{"formula": "Bi6ZnO7(PO4)2", "sg": "C2", "case": "interstitial H, in the growth that favours it most", "xc": "r2SCAN with HSE06 band edges", "formation energy with Fermi level at valence band top (charge +1) [eV]": -1.98, "formation energy with Fermi level at valence band top (charge -1) [eV]": 4.52}
{"formula": "Be3F9RbZn", "sg": "P-6c2", "case": "neutral Rb monovacancy (VRb), under rubidium-rich conditions", "xc": "DFT-r2SCAN", "formation energy [eV]": 7.40}